PBEsol predicts that YScAl2O6 (space group R32, No. 155) (remark: doubtful: it includes the strain energy of another functional's geometry) has an energy of mixing from YAlO3 and ScAlO3 in the R-3c structure of 13.64 meV/atom.